DFT results

Ni2Sb2Te5 in C2/m by r2SCAN+rVV10 => volume 25.5 Å³ per atom
CaCuSnS2 in R-3m by r²SCAN => volume 23.1 Å³ per atom
HfMo2O5 in C2/c by r²SCAN => volume 11.3 Å³ per atom
FeGa3O6 in P-6m2 by r2SCAN+rVV10 => volume 10.2 Å³ per atom
GaCrMoTe4 in R3m by r2SCAN+rVV10 => volume 25.4 Å³ per atom
Hg2OS in P1 by r2SCAN+rVV10 => volume 20.8 Å³ per atom
CaSi2Sb in P21 by r²SCAN => volume 26.1 Å³ per atom
SrScCoRuAg in P21/m by r²SCAN => volume 22.2 Å³ per atom
Hg2Te in Imm2 by r2SCAN+rVV10 => volume 32.7 Å³ per atom
Cu2MnTiO6 in P2/m by r2SCAN+U => volume 10.2 Å³ per atom
Hf4TiC5 in I4/m by r²SCAN => volume 12.1 Å³ per atom
ScGaO in P-1 by r²SCAN => volume 14.3 Å³ per atom
MgNiFeSnSe4 in P21/m by r2SCAN+rVV10 => volume 22.1 Å³ per atom
BiMoO4 in P21/c by r2SCAN+rVV10 => volume 12.8 Å³ per atom
W7Si3 in R-3m by r²SCAN => volume 14.8 Å³ per atom
MgSn2VO6 in R-3 by r2SCAN+U => volume 11.5 Å³ per atom
MgTaSbO6 in P-421m by r2SCAN+rVV10 => volume 11.3 Å³ per atom
Fe2RuO6 in Pbcn by r2SCAN+U => volume 10.3 Å³ per atom
HfTi2N4 in P2/c by r²SCAN => volume 11.5 Å³ per atom
WZn3As4 in Pmn21 by r2SCAN+rVV10 => volume 22.5 Å³ per atom
Pd13S2 in P-1 by r²SCAN => volume 15.4 Å³ per atom
Zr3MoN5 in Cm by r²SCAN => volume 11.7 Å³ per atom
Ti2Fe2RhSn in P-3m1 by r²SCAN => volume 14.3 Å³ per atom
FeTa3N6 in Amm2 by r²SCAN => volume 11.5 Å³ per atom